Calculated properties

cubic Laves phase LaAl2 (space group Fd-3m), at 4.5 GPa by r2SCAN meta-GGA (remark: without LO-TO splitting) -> highest Γ-point phonon frequency 349 cm^-1